First-principles data

Crystal & Space group & Functional & DOS at E$_F$ with SOC [per eV per atom] \\
\hline
Ca$_2$CdOsO$_6$ & R3 & r2SCAN & 0.36 \\